Relaxed structures from a DFT study of an adlayer of Me-amd on Co/Si-terminated CoSi2(110)

They can include metastable forms and reference structures, such as a clean host or a free molecule. Learned potentials proposed many of the starting structures, and made any amorphous part.

A slab (C24Co40H54N12Si80), relaxed in rev-vdW-DF2 with the first 72 atoms held:
210
Lattice="13.1029 0 0 -4.3676 12.3535 0 0 0 25" pbc="T T F"
Co 0 0 6
Co 6.551 0 6
Si 2.184 0.772 6
Si 8.735 0.772 6
Si 0 2.316 6
Si 6.551 2.316 6
Co 2.184 3.088 6
Co 8.735 3.088 6
Si 4.368 3.861 6
Si 10.919 3.861 6
Si 2.184 5.405 6
Si 8.735 5.405 6
Co -2.184 6.177 6
Co 4.368 6.177 6
Si 0 6.949 6
Si 6.551 6.949 6
Si -2.184 8.493 6
Si 4.368 8.493 6
Co 0 9.265 6
Co 6.552 9.265 6
Si 2.184 10.037 6
Si 8.735 10.037 6
Si 0 11.581 6
Si 6.551 11.581 6
Co 3.276 0 7.891
Co 9.827 0 7.891
Si 5.46 0.772 7.891
Si 12.011 0.772 7.891
Si 3.276 2.316 7.891
Si 9.827 2.316 7.891
Co -1.092 3.088 7.891
Co 5.459 3.088 7.891
Si 1.092 3.861 7.891
Si 7.643 3.861 7.891
Si -1.092 5.405 7.891
Si 5.46 5.405 7.891
Co 1.092 6.177 7.891
Co 7.643 6.177 7.891
Si 3.276 6.949 7.891
Si 9.827 6.949 7.891
Si 1.092 8.493 7.891
Si 7.643 8.493 7.891
Co -3.276 9.265 7.891
Co 3.276 9.265 7.891
Si -1.092 10.037 7.891
Si 5.46 10.037 7.891
Si -3.276 11.581 7.891
Si 3.276 11.581 7.891
Co 0 0 9.783
Co 6.551 0 9.783
Si 2.184 0.772 9.783
Si 8.735 0.772 9.783
Si 0 2.316 9.783
Si 6.551 2.316 9.783
Co 2.184 3.088 9.783
Co 8.735 3.088 9.783
Si 4.368 3.861 9.783
Si 10.919 3.861 9.783
Si 2.184 5.405 9.783
Si 8.735 5.405 9.783
Co -2.184 6.177 9.783
Co 4.368 6.177 9.783
Si 0 6.949 9.783
Si 6.551 6.949 9.783
Si -2.184 8.493 9.783
Si 4.368 8.493 9.783
Co 0 9.265 9.783
Co 6.552 9.265 9.783
Si 2.184 10.037 9.783
Si 8.735 10.037 9.783
Si 0 11.581 9.783
Si 6.551 11.581 9.783
Si 9.851 2.269 11.598
Si 7.603 3.873 11.611
Co 1.114 6.15 11.557
Si 1.116 8.446 11.598
Si -1.133 10.05 11.611
Co 5.481 12.327 11.557
Si 5.497 0.721 11.698
Si 12.036 0.747 11.695
Co 12.004 3.1 11.726
Si 1.123 3.856 11.694
Si -1.08 5.407 11.676
Si 5.43 5.429 11.747
Si 3.301 6.923 11.695
Si 9.864 6.898 11.698
Co 3.269 9.277 11.726
Si 5.491 10.033 11.694
Si -3.306 11.606 11.747
Si 3.288 11.584 11.676
Co 3.267 0.041 11.772
Si 3.221 2.361 11.755
Co 5.411 3.086 11.767
Co 7.635 6.217 11.772
Si 7.588 8.537 11.755
Co 9.779 9.262 11.767
Si 8.879 5.239 13.35
Si 0.144 11.416 13.35
Si 6.658 2.151 13.356
Si 0.065 2.305 13.432
Co 8.713 3.004 13.377
Si -2.078 8.328 13.356
Si 4.432 8.482 13.432
Co -0.022 9.181 13.378
Si 8.852 0.734 13.456
Si 2.151 5.479 13.472
Si 0.116 6.911 13.456
Si 6.518 11.656 13.472
Si 2.169 0.785 13.637
Si 4.328 3.878 13.635
Si 6.536 6.961 13.637
Si 8.695 10.055 13.636
Co 13.074 0.061 13.677
Co 2.134 3.178 13.678
Si 10.836 3.768 13.686
Co -2.055 6.06 13.681
Co 4.338 6.238 13.677
Co 6.501 9.354 13.678
Si 2.1 9.945 13.686
Co 2.313 12.237 13.68
N 2.462 0.388 15.433
H 4.534 0.723 15.369
N 4.605 3.472 15.439
H 6.682 3.728 15.367
N 6.829 6.565 15.433
H 8.901 6.899 15.369
N 8.971 9.648 15.44
H -2.054 9.902 15.369
H 9.833 1.811 15.606
N 2.318 3.384 15.64
N 10.869 3.61 15.563
N -1.683 5.844 15.641
H 1.097 7.988 15.606
N 6.684 9.561 15.639
N 2.133 9.787 15.563
N 2.685 12.021 15.64
N 0.174 0.225 15.653
N 4.542 6.402 15.653
H 7.699 1.624 15.837
H -1.037 7.801 15.838
H 11.206 0.239 15.868
H 0.662 4.607 15.947
H 2.471 6.419 15.867
H 5.028 10.784 15.945
C 3.773 0.339 16.062
C 5.891 3.547 16.109
C 8.14 6.517 16.062
C -2.846 9.722 16.11
C 1.359 0.367 16.22
C 9.948 2.703 16.228
H 0.351 2.89 16.18
C 3.499 3.455 16.224
C 5.726 6.545 16.22
C 1.212 8.879 16.228
H 4.717 9.067 16.179
C 7.864 9.633 16.224
H 8.952 3.175 16.328
C 11.217 4.708 16.272
H 8.421 5.476 16.321
H 0.216 9.351 16.33
C 2.481 10.885 16.272
H -0.313 11.653 16.319
C 1.096 3.68 16.36
C 5.461 9.857 16.359
C 12.095 0.45 16.473
C 7.611 0.733 16.456
C 3.359 6.626 16.473
C -1.124 6.909 16.456
H 6.109 2.611 16.636
H -2.629 8.786 16.637
H 8.618 0.476 16.833
H 12.043 1.501 16.798
H 5.932 4.361 16.844
H -0.117 6.653 16.833
H 3.308 7.676 16.802
H -2.805 10.536 16.845
H 3.821 0.944 16.978
H 8.188 7.123 16.978
H 10.282 2.4 17.232
H 1.548 8.575 17.231
H 6.972 0.96 17.329
H -1.762 7.136 17.33
H 1.224 3.814 17.447
H 3.312 5.989 17.371
H 5.589 9.993 17.446
H 7.681 12.17 17.373
C 1.533 0.53 17.714
C 3.711 3.484 17.723
C 5.899 6.707 17.714
C 8.076 9.662 17.723
C 11.358 4.592 17.775
C 2.62 10.77 17.775
H 1.912 1.533 17.95
H 4.329 2.626 18.03
H 4.259 4.379 18.044
H 6.276 7.711 17.95
H 8.693 8.803 18.031
H 8.625 10.557 18.044
H 11.568 3.56 18.078
H -0.93 5.223 18.147
H 6.631 5.988 18.111
H 2.831 9.738 18.079
H 3.433 11.401 18.149
H -2.105 12.163 18.111
H 0.592 0.397 18.256
H 2.776 3.445 18.287
H 10.432 4.912 18.285
H 4.959 6.572 18.255
H 7.14 9.624 18.287
H 1.692 11.088 18.284

A slab (C24Co40H54N12Si80), relaxed in rev-vdW-DF2 with the first 72 atoms held:
210
Lattice="13.1029 0 0 -4.3676 12.3535 0 0 0 25" pbc="T T F"
Co 0 0 6
Co 6.551 0 6
Si 2.184 0.772 6
Si 8.735 0.772 6
Si 0 2.316 6
Si 6.551 2.316 6
Co 2.184 3.088 6
Co 8.735 3.088 6
Si 4.368 3.861 6
Si 10.919 3.861 6
Si 2.184 5.405 6
Si 8.735 5.405 6
Co -2.184 6.177 6
Co 4.368 6.177 6
Si 0 6.949 6
Si 6.551 6.949 6
Si -2.184 8.493 6
Si 4.368 8.493 6
Co 0 9.265 6
Co 6.552 9.265 6
Si 2.184 10.037 6
Si 8.735 10.037 6
Si 0 11.581 6
Si 6.551 11.581 6
Co 3.276 0 7.891
Co 9.827 0 7.891
Si 5.46 0.772 7.891
Si 12.011 0.772 7.891
Si 3.276 2.316 7.891
Si 9.827 2.316 7.891
Co -1.092 3.088 7.891
Co 5.459 3.088 7.891
Si 1.092 3.861 7.891
Si 7.643 3.861 7.891
Si -1.092 5.405 7.891
Si 5.46 5.405 7.891
Co 1.092 6.177 7.891
Co 7.643 6.177 7.891
Si 3.276 6.949 7.891
Si 9.827 6.949 7.891
Si 1.092 8.493 7.891
Si 7.643 8.493 7.891
Co -3.276 9.265 7.891
Co 3.276 9.265 7.891
Si -1.092 10.037 7.891
Si 5.46 10.037 7.891
Si -3.276 11.581 7.891
Si 3.276 11.581 7.891
Co 0 0 9.783
Co 6.551 0 9.783
Si 2.184 0.772 9.783
Si 8.735 0.772 9.783
Si 0 2.316 9.783
Si 6.551 2.316 9.783
Co 2.184 3.088 9.783
Co 8.735 3.088 9.783
Si 4.368 3.861 9.783
Si 10.919 3.861 9.783
Si 2.184 5.405 9.783
Si 8.735 5.405 9.783
Co -2.184 6.177 9.783
Co 4.368 6.177 9.783
Si 0 6.949 9.783
Si 6.551 6.949 9.783
Si -2.184 8.493 9.783
Si 4.368 8.493 9.783
Co 0 9.265 9.783
Co 6.552 9.265 9.783
Si 2.184 10.037 9.783
Si 8.735 10.037 9.783
Si 0 11.581 9.783
Si 6.551 11.581 9.783
Co 3.267 0.018 11.568
Si 5.416 0.78 11.588
Co 9.825 9.251 11.565
Si -3.246 11.552 11.61
Si 3.287 11.555 11.611
Si 12.031 0.78 11.656
Si 3.204 2.334 11.732
Si 9.809 2.314 11.696
Co 5.389 3.118 11.735
Si 7.655 3.826 11.686
Si 1.106 3.863 11.723
Si 5.432 5.411 11.7
Si -1.124 5.463 11.731
Co 7.677 6.125 11.738
Si 3.313 6.903 11.725
Si 9.851 6.95 11.694
Si 1.061 8.55 11.712
Si 7.659 8.502 11.682
Si 5.495 9.991 11.704
Si -1.071 10.053 11.682
Co 5.514 12.317 11.721
Co 11.971 3.152 11.787
Co 1.121 6.189 11.787
Co 3.267 9.253 11.752
Si 6.605 2.214 13.329
Si 8.612 0.693 13.389
Si 0.066 2.17 13.391
Si 6.526 6.966 13.405
Si -0.098 7.128 13.398
Si 4.447 8.433 13.432
Co -4.259 12.285 13.449
Co 2.128 12.34 13.406
Si 2.257 0.691 13.518
Si -2.243 8.651 13.479
Si 8.857 10.022 13.518
Si 6.68 11.465 13.472
Si -0.024 11.728 13.48
Co 8.683 2.973 13.617
Si 4.31 3.878 13.614
Si 10.784 3.945 13.612
Si 2.217 5.324 13.63
Si 8.816 5.36 13.596
Si 2.123 10.051 13.589
Co 2.11 3.034 13.688
Co 4.434 6.165 13.709
Co -2.192 6.358 13.655
Co 6.624 9.193 13.671
Co -0.069 9.402 13.694
H 10.825 1.422 14.989
H -0.333 4.583 15.335
H 6.808 4.57 15.302
H 4.455 10.25 15.283
N 6.619 11.756 15.286
N 4.697 3.62 15.411
N 10.921 3.699 15.436
N 1.78 5.503 15.417
N 8.564 5.644 15.402
H 2.308 7.527 15.398
N 2.384 10.067 15.443
H 3.828 1.712 15.589
H 5.568 1.708 15.555
N 8.863 2.684 15.588
N 10.588 6.707 15.592
N 6.916 9.516 15.59
N 0.08 10 15.612
N 1.842 3.207 15.684
N 4.598 5.912 15.678
H -1.988 10.355 15.725
C 11.056 0.74 15.807
H 7.45 1.164 15.768
H -0.972 8.081 15.848
C 4.706 2.264 15.946
H 0.652 7.215 15.932
H 7.536 7.569 15.862
H 4.99 7.943 15.945
H 1.693 1.137 15.966
C 1.679 6.842 15.982
C 3.676 10.387 16.043
C -1.009 4.192 16.1
C 7.413 5.08 16.056
C 6.922 10.735 16.102
H 12.06 0.991 16.188
C 9.92 3.201 16.191
C 1.757 4.416 16.223
C 4.648 4.705 16.224
C 9.51 6.218 16.171
C 1.26 10.238 16.175
C -1.088 10.548 16.321
C 7.973 1.887 16.413
C 7.611 8.521 16.38
H 3.727 11.432 16.387
H -0.999 11.642 16.445
H 6.828 5.86 16.549
C -1.675 7.512 16.459
H 8.683 8.779 16.457
H 10.317 0.859 16.606
C 1.651 2.057 16.565
C 4.755 7.067 16.558
H -0.52 3.391 16.67
H 7.691 4.338 16.812
H -1.235 5.019 16.787
H 7.206 2.49 16.932
H 3.906 9.715 16.887
H 4.74 2.235 17.042
H 2.004 6.886 17.028
H -2.27 8.234 17.043
H 0.664 2.066 17.067
H 3.849 7.296 17.141
H 8.51 1.307 17.185
H -1.095 6.908 17.185
H 5.576 6.942 17.284
H -1.22 10.098 17.32
H 2.416 1.982 17.357
H 7.197 8.415 17.398
C 7.393 11.013 17.506
H 8.497 11.085 17.517
H 1.339 11.938 17.485
C 1.372 10.834 17.555
C 10.069 3.176 17.697
C 4.767 4.501 17.719
C 1.536 4.643 17.705
C 9.33 6.32 17.67
H 0.602 5.195 17.878
H 6.995 11.957 17.893
H 10.511 2.227 18.044
H 5.781 4.162 17.988
H 8.522 5.688 18.045
H 9.115 7.354 17.976
H 2.315 10.562 18.04
H 4.067 3.738 18.08
H 10.721 3.975 18.057
H 2.339 5.248 18.143
H 9.094 3.277 18.192
H 10.258 6.04 18.189
H 7.107 10.212 18.197
H 0.546 10.519 18.202
H 1.484 3.703 18.262
H 4.567 5.423 18.272

A slab (C28Co40H63N14Si80), relaxed in rev-vdW-DF2 with the first 72 atoms held:
225
Lattice="13.1029 0 0 -4.3676 12.3535 0 0 0 25" pbc="T T F"
Co 0 0 6
Co 6.551 0 6
Si 2.184 0.772 6
Si 8.735 0.772 6
Si 0 2.316 6
Si 6.551 2.316 6
Co 2.184 3.088 6
Co 8.735 3.088 6
Si 4.368 3.861 6
Si 10.919 3.861 6
Si 2.184 5.405 6
Si 8.735 5.405 6
Co -2.184 6.177 6
Co 4.368 6.177 6
Si 0 6.949 6
Si 6.551 6.949 6
Si -2.184 8.493 6
Si 4.368 8.493 6
Co 0 9.265 6
Co 6.552 9.265 6
Si 2.184 10.037 6
Si 8.735 10.037 6
Si 0 11.581 6
Si 6.551 11.581 6
Co 3.276 0 7.891
Co 9.827 0 7.891
Si 5.46 0.772 7.891
Si 12.011 0.772 7.891
Si 3.276 2.316 7.891
Si 9.827 2.316 7.891
Co -1.092 3.088 7.891
Co 5.459 3.088 7.891
Si 1.092 3.861 7.891
Si 7.643 3.861 7.891
Si -1.092 5.405 7.891
Si 5.46 5.405 7.891
Co 1.092 6.177 7.891
Co 7.643 6.177 7.891
Si 3.276 6.949 7.891
Si 9.827 6.949 7.891
Si 1.092 8.493 7.891
Si 7.643 8.493 7.891
Co -3.276 9.265 7.891
Co 3.276 9.265 7.891
Si -1.092 10.037 7.891
Si 5.46 10.037 7.891
Si -3.276 11.581 7.891
Si 3.276 11.581 7.891
Co 0 0 9.783
Co 6.551 0 9.783
Si 2.184 0.772 9.783
Si 8.735 0.772 9.783
Si 0 2.316 9.783
Si 6.551 2.316 9.783
Co 2.184 3.088 9.783
Co 8.735 3.088 9.783
Si 4.368 3.861 9.783
Si 10.919 3.861 9.783
Si 2.184 5.405 9.783
Si 8.735 5.405 9.783
Co -2.184 6.177 9.783
Co 4.368 6.177 9.783
Si 0 6.949 9.783
Si 6.551 6.949 9.783
Si -2.184 8.493 9.783
Si 4.368 8.493 9.783
Co 0 9.265 9.783
Co 6.552 9.265 9.783
Si 2.184 10.037 9.783
Si 8.735 10.037 9.783
Si 0 11.581 9.783
Si 6.551 11.581 9.783
Co 9.862 0.007 11.556
Si 9.831 2.305 11.641
Si 7.634 3.854 11.626
Si 3.255 6.948 11.643
Co 3.291 0.015 11.733
Si 12.059 0.72 11.723
Si 5.501 0.78 11.669
Si 3.257 2.336 11.729
Co -1.071 3.064 11.688
Co 5.433 3.127 11.738
Si 1.129 3.817 11.681
Si -1.116 5.415 11.666
Si 5.398 5.442 11.72
Co 1.046 6.159 11.717
Co 7.576 6.228 11.734
Si 9.797 6.929 11.652
Si 1.058 8.487 11.706
Si 7.586 8.55 11.742
Co 3.229 9.286 11.71
Si -1.082 10.019 11.675
Si 5.47 10.072 11.659
Si -3.285 11.605 11.736
Si 3.298 11.619 11.669
Co 9.801 9.279 11.751
Si 8.738 5.289 13.324
Si -2.096 8.333 13.326
Si 4.44 8.46 13.337
Si 0.158 11.469 13.334
Si 8.859 0.743 13.448
Si 0.111 2.279 13.413
Si 6.689 2.289 13.361
Si 10.905 3.888 13.382
Si 2.263 5.316 13.351
Si -0.068 6.932 13.534
Si 2.173 10.132 13.547
Si 6.512 11.682 13.511
Co 6.657 0.061 13.588
Si 2.211 0.727 13.607
Co 8.766 3.055 13.562
Si 4.362 3.869 13.616
Co 4.268 6.224 13.625
Si 6.442 6.999 13.573
Co 6.432 9.385 13.643
Si 8.626 10.049 13.562
Co 0.042 0.018 13.72
Co 2.203 3.084 13.712
Co 10.821 6.098 13.665
Co -0.018 9.218 13.657
H 11.249 1.453 14.904
H -0.215 4.593 15.039
N 10.346 3.332 15.063
H 2.393 8.02 15.124
H 4.497 1.284 15.196
H 6.673 4.231 15.287
N 0.245 6.598 15.317
H 8.686 6.966 15.285
N 8.906 9.462 15.31
N 2.602 10.045 15.323
H -2.298 10.274 15.312
N 2.693 0.245 15.355
N 4.709 3.542 15.418
N 6.635 6.673 15.373
N 4.393 6.314 15.608
H -2.344 8.545 15.55
N 6.666 9.576 15.625
N 2.769 12.312 15.56
C 10.854 2.118 15.681
N 2.48 3.05 15.713
N 10.588 5.569 15.675
N 0.003 8.842 15.7
H 0.34 11.997 15.728
N -3.929 12.34 15.709
C 4.046 0.509 15.823
H 7.873 1.879 15.818
C 0.278 5.234 15.782
C 2.817 8.733 15.838
C -2.86 9.476 15.809
H 1.304 4.885 15.857
H 3.884 8.511 15.922
H 4.883 10.54 15.901
C 6.003 3.783 16.027
C 10.247 4.342 16
H 2.359 6.366 15.953
C 7.93 6.553 15.961
H 0.46 2.78 16.137
H 8.169 5.492 16.137
C 2.778 11.115 16.114
C 1.668 0.017 16.204
H 10.087 1.564 16.233
C 3.685 3.223 16.232
C 5.559 6.528 16.171
C 0.202 7.627 16.182
C 7.865 9.449 16.153
H 7.158 12.182 16.217
H -0.719 10.684 16.291
C 7.608 1.008 16.435
H 11.671 2.384 16.364
H 6.45 2.852 16.358
C 3.268 6.174 16.51
C 5.635 10.043 16.518
H -1.938 7.36 16.581
C 12.488 0 16.705
C 1.407 2.847 16.679
H -0.234 5.096 16.743
C -0.179 9.852 16.724
H 2.347 8.589 16.811
H 4.073 0.835 16.868
H 5.934 4.437 16.902
H 3.196 5.16 16.914
C 10.693 6.424 16.852
H 7.993 7.088 16.907
H -2.81 9.609 16.894
H 8.515 0.706 16.988
H 5.151 9.239 17.096
H 0.771 10.229 17.127
H 12.451 0.964 17.243
H 6.857 1.294 17.197
H 1.527 1.929 17.251
H 9.729 6.658 17.323
H 6.009 10.781 17.251
H 9.219 3.03 17.367
H 1.341 3.662 17.423
C 9.813 3.95 17.393
H 3.3 6.863 17.368
H 8.26 11.601 17.482
H -1.8 5.941 17.631
C 8.041 9.229 17.649
H -0.773 9.489 17.582
C 2.959 10.973 17.614
C 3.962 3.039 17.716
C 5.68 6.579 17.685
C 0.419 7.386 17.667
C -2.452 12.121 17.685
H 4.955 2.602 17.877
H 9.206 4.736 17.862
H 0.846 6.396 17.858
H 8.915 8.602 17.862
H 3.952 11.315 17.936
H 6.703 6.424 18.039
H 2.838 9.945 17.966
H -2.801 11.118 17.967
H -1.393 12.18 17.951
H 10.678 3.769 18.057
H 5.325 7.546 18.078
H 1.104 8.134 18.086
H 7.155 8.728 18.053
H 2.225 11.608 18.137
H 3.221 2.384 18.184
H 5.055 5.811 18.155
H -0.511 7.471 18.248
H 8.165 10.147 18.239
H 1.364 0.468 18.329
H 3.939 3.99 18.272

A slab (C28Co40H63N14Si80), relaxed in rev-vdW-DF2 with the first 72 atoms held:
225
Lattice="13.1029 0 0 -4.3676 12.3535 0 0 0 25" pbc="T T F"
Co 0 0 6
Co 6.551 0 6
Si 2.184 0.772 6
Si 8.735 0.772 6
Si 0 2.316 6
Si 6.551 2.316 6
Co 2.184 3.088 6
Co 8.735 3.088 6
Si 4.368 3.861 6
Si 10.919 3.861 6
Si 2.184 5.405 6
Si 8.735 5.405 6
Co -2.184 6.177 6
Co 4.368 6.177 6
Si 0 6.949 6
Si 6.551 6.949 6
Si -2.184 8.493 6
Si 4.368 8.493 6
Co 0 9.265 6
Co 6.552 9.265 6
Si 2.184 10.037 6
Si 8.735 10.037 6
Si 0 11.581 6
Si 6.551 11.581 6
Co 3.276 0 7.891
Co 9.827 0 7.891
Si 5.46 0.772 7.891
Si 12.011 0.772 7.891
Si 3.276 2.316 7.891
Si 9.827 2.316 7.891
Co -1.092 3.088 7.891
Co 5.459 3.088 7.891
Si 1.092 3.861 7.891
Si 7.643 3.861 7.891
Si -1.092 5.405 7.891
Si 5.46 5.405 7.891
Co 1.092 6.177 7.891
Co 7.643 6.177 7.891
Si 3.276 6.949 7.891
Si 9.827 6.949 7.891
Si 1.092 8.493 7.891
Si 7.643 8.493 7.891
Co -3.276 9.265 7.891
Co 3.276 9.265 7.891
Si -1.092 10.037 7.891
Si 5.46 10.037 7.891
Si -3.276 11.581 7.891
Si 3.276 11.581 7.891
Co 0 0 9.783
Co 6.551 0 9.783
Si 2.184 0.772 9.783
Si 8.735 0.772 9.783
Si 0 2.316 9.783
Si 6.551 2.316 9.783
Co 2.184 3.088 9.783
Co 8.735 3.088 9.783
Si 4.368 3.861 9.783
Si 10.919 3.861 9.783
Si 2.184 5.405 9.783
Si 8.735 5.405 9.783
Co -2.184 6.177 9.783
Co 4.368 6.177 9.783
Si 0 6.949 9.783
Si 6.551 6.949 9.783
Si -2.184 8.493 9.783
Si 4.368 8.493 9.783
Co 0 9.265 9.783
Co 6.552 9.265 9.783
Si 2.184 10.037 9.783
Si 8.735 10.037 9.783
Si 0 11.581 9.783
Si 6.551 11.581 9.783
Co 9.825 9.217 11.532
Si 5.415 0.777 11.606
Si 11.976 0.815 11.561
Si -3.244 11.518 11.606
Si 3.317 11.579 11.566
Si 3.216 2.305 11.74
Si 9.795 2.342 11.712
Co 5.376 3.129 11.728
Si 1.108 3.844 11.716
Si 7.64 3.84 11.674
Si -1.095 5.428 11.678
Si 5.451 5.431 11.683
Co 7.698 6.133 11.729
Co 1.148 6.186 11.733
Si 9.881 6.915 11.715
Si 3.322 6.964 11.706
Si 7.655 8.496 11.666
Si 1.067 8.566 11.714
Si -1.085 10.013 11.694
Si 5.501 10.007 11.697
Co 5.508 12.328 11.724
Co 11.988 3.14 11.767
Co 3.236 9.306 11.771
Co -1.096 12.333 11.835
Si 0.092 2.115 13.325
Si 6.595 2.2 13.32
Si -0.1 7.071 13.32
Co 8.622 12.252 13.317
Si 8.638 0.762 13.397
Si 6.554 6.979 13.387
Si 4.463 8.535 13.435
Si 8.812 9.971 13.437
Co 2.224 12.325 13.354
Si 2.269 5.276 13.472
Si -2.306 8.572 13.468
Co 8.639 3.058 13.631
Si 10.801 3.87 13.606
Si 4.336 3.983 13.572
Si 8.852 5.393 13.583
Co 4.458 6.282 13.64
Si 6.517 11.454 13.571
Si 2.058 0.642 13.652
Co 2.141 2.985 13.715
Co -2.092 6.223 13.655
Co 6.644 9.176 13.69
Co -0.111 9.301 13.669
Si 2.065 10.088 13.712
Si 0.096 11.655 13.684
H 2.108 7.588 14.668
H 10.355 1.238 15.201
N 1.826 5.617 15.193
H 12.995 0.03 15.342
H 5.423 1.967 15.318
H -0.123 3.831 15.27
H 6.858 4.809 15.319
N 10.977 3.435 15.391
N 4.724 3.899 15.371
N 8.655 5.81 15.373
N 6.23 11.582 15.399
N -2.392 12.249 15.421
H 4.247 10.258 15.543
N 8.767 2.894 15.611
N 4.619 6.173 15.633
N 10.885 6.267 15.623
C 1.842 7.003 15.551
N -0.032 9.32 15.639
N 7 9.45 15.611
N 2.23 9.778 15.566
N -0.124 12.102 15.564
H 8.309 7.87 15.745
H 1.915 12.327 15.749
H 7.312 1.473 15.846
H 3.737 2.106 15.757
N 1.947 3.418 15.814
H -0.494 2.213 15.891
C 4.712 2.57 15.901
C -0.805 3.273 15.91
H 0.867 7.323 15.906
H 4.994 8.196 15.928
C 10.385 0.505 16.008
C 7.445 5.401 16.028
H -0.256 5.788 15.988
H -1.858 8.333 15.973
H -1.94 10.057 16.018
C -3.69 11.997 16.025
C 9.917 3.168 16.188
C 1.855 4.69 16.159
C 4.677 4.973 16.185
C 9.698 6.114 16.168
C 6.638 10.58 16.187
H 9.239 10.918 16.154
C -1.297 12.093 16.177
H 6.87 6.267 16.35
H 2.595 7.222 16.3
C -1.309 9.215 16.32
C 1.112 9.477 16.284
C 3.426 10.216 16.267
C 7.737 2.297 16.429
C 7.875 8.616 16.407
C 1.042 12.25 16.413
C -1.107 6.165 16.548
C 4.825 7.299 16.529
H 9.434 0.536 16.56
H 1.832 1.522 16.608
H 11.209 0.771 16.693
H 6.93 2.997 16.665
H 3.314 11.231 16.693
H -0.692 3.629 16.94
H 7.662 4.772 16.9
H 8.705 9.191 16.86
H 0.545 0.159 16.994
C 1.859 2.537 16.966
H 5.005 2.542 16.954
H -0.827 7.113 17.03
H 5.347 0.776 17.061
H 3.714 9.542 17.086
H 1.179 11.401 17.079
H 5.692 7.168 17.197
H 3.975 7.483 17.211
H 7.346 8.119 17.237
H 8.106 1.877 17.38
H -1.318 5.463 17.367
H -1.249 9.203 17.421
H 2.725 2.635 17.648
H 0.961 2.708 17.584
C 1.659 5.111 17.601
C 10.088 3.109 17.693
C 4.824 4.807 17.683
H 1.728 6.193 17.734
C 9.507 6.359 17.652
C 6.681 10.764 17.685
C -1.355 11.975 17.683
C 1.28 9.224 17.772
H 8.454 6.46 17.926
H 10.023 7.294 17.923
H 1.98 8.387 17.917
H 10.933 3.717 18.034
H 0.663 4.8 17.953
H 5.886 4.758 17.974
H 7.624 11.221 18.03
H -0.617 11.25 18.042
H 5.861 11.416 18.015
H -2.341 11.66 18.04
H 10.27 2.086 18.058
H 4.348 3.895 18.057
H 3.255 0.588 18.152
H 9.185 3.477 18.196
H 4.383 5.654 18.219
H 6.578 9.798 18.194
H 2.379 4.631 18.271
H 9.938 5.569 18.28
H 0.339 8.95 18.259
H 1.711 10.077 18.317
